Computed values

compound	method	minimum adatom–Fe distance in the ground-state adsorption geometry [Å]	adatom height at the lowest-energy site, relative to the outermost atom of the clean surface [Å]	Bader partial charge at the energetically preferred site [e]	absolute Hirshfeld spin moment of the adatom at its most stable site [μB]
single Fe atom adsorbed on Fe(110)	RPBE	2.34	1.75	0.11	3.24